With r2SCAN+rVV10, we obtain for thallium(I) dichromate (space group P-1) a ΔH_f of -1.64 eV/atom.
With DFT (r2SCAN), we obtain for RhNa3Si (space group P4/mmm) a ΔH_f of -0.36 eV/atom.
Calculations on ZnSi2P3 (space group Imm2) with DFT (r2SCAN) yield a ΔH_f of -0.22 eV/atom.
With r2SCAN+rVV10, we obtain for RhPoBr (space group C2/m) a ΔH_f of -0.42 eV/atom.
With r2SCAN+rVV10, we obtain for ordered GeI1.5Br0.5 (space group R-3m) a ΔH_f of -0.36 eV/atom.
Calculations on PbZrTe (space group P4/nmm) with DFT (r2SCAN) yield a ΔH_f of -0.59 eV/atom.
With r2SCAN+U, we obtain for Mo2NiLi7O10 (space group P1) a ΔH_f of -2.10 eV/atom.
With DFT (r2SCAN), we obtain for BiAg2Cs (space group R-3m) a ΔH_f of -0.13 eV/atom.
Calculations on RbAuCl3 (space group Pm-3m) with r2SCAN+rVV10 yield a ΔH_f of -1.23 eV/atom.
Calculations on Zn2CuPd (space group Fm-3m) with DFT-PBE yield a ΔH_f of -0.31 eV/atom.
Calculations on K3Ag2Cl5 (space group Imm2) with DFT (r2SCAN) yield a ΔH_f of -1.58 eV/atom.
Calculations on Rb3PSe4 (space group R3c) with DFT (r2SCAN) yield a ΔH_f of -1.02 eV/atom.
With r2SCAN+rVV10, we obtain for CF5Cl (space group R3m) a ΔH_f of -1.56 eV/atom.
Calculations on CrSrBa2N3 (space group P21/m) with r2SCAN+rVV10 yield a ΔH_f of -0.99 eV/atom.
With DFT (r2SCAN), we obtain for PtGeP (space group P21/c) a ΔH_f of -0.53 eV/atom.
With DFT (r2SCAN), we obtain for sodium lanthanum titanate (space group R32) a ΔH_f of -3.31 eV/atom.
With r2SCAN+rVV10, we obtain for NaZnP (space group P4/nmm) a ΔH_f of -0.52 eV/atom.
With DFT (r2SCAN), we obtain for tetragonal strontium stannate a ΔH_f of -2.48 eV/atom.
Calculations on Pb3(CN2)S2 (space group Cmc21) with r2SCAN+rVV10 yield a ΔH_f of -0.29 eV/atom.
Calculations on HgBiAgI6 (space group R3) with r2SCAN+rVV10 yield a ΔH_f of -0.39 eV/atom.
Calculations on copper diphosphide (space group Pa-3) with DFT (r2SCAN) yield a ΔH_f of 0.09 eV/atom. When CuP2 (P21/c) is measured, the formation enthalpy is -29 kcal/mol (298 K).
With DFT (r2SCAN), we obtain for SiP3 (space group Im-3) a ΔH_f of 0.12 eV/atom.
Calculations on scandium trifluoride (space group Pnma) with DFT-PBEsol yield a ΔH_f of -3.91 eV/atom. Measurements on ScF3 (Pm-3m) find a formation enthalpy of -1611.7 kJ/mol (298.15 K).
With optB86b-vdW, we obtain for NbS2ICl (space group P-1) a ΔH_f of -0.94 eV/atom.
With DFT (r2SCAN), we obtain for Cu2Ba3Te (space group P3m1) a ΔH_f of -0.65 eV/atom.
Calculations on OsBaGe3 (space group I4mm) with DFT (r2SCAN) yield a ΔH_f of -0.29 eV/atom.
With r2SCAN+rVV10, we obtain for CdIn2Te4 (space group I4/m) a ΔH_f of -0.37 eV/atom.
With r2SCAN+rVV10, we obtain for Li2MoO3S (space group Pmn21) a ΔH_f of -1.92 eV/atom.
Calculations on ordered Rb0.75K0.25I (space group Pm-3m) with r2SCAN+rVV10 yield a ΔH_f of -1.70 eV/atom.
Calculations on ZnLi4P2 (space group R3m) with hybrid DFT (HSE06) yield a ΔH_f of -0.70 eV/atom.
Calculations on RuZr4P (space group P4/mcc) with DFT (r2SCAN) yield a ΔH_f of -0.70 eV/atom.
Calculations on Cd(OH)2 (space group P21) with rev-vdW-DF2 yield a ΔH_f of -1.08 eV/atom. When Cd(OH)2 (phase not stated) is measured, the formation enthalpy is -133.3 kcal/mol (298 K, crystalline state marked uncertain).